Simulation summary

We ran GGA-PBEsol on a neutral Ge-on-Si antisite in Mn10Ge3Si3 [P-62m] (32-atom cell, from the pure elements) and found that its defect formation energy is 0.65 eV.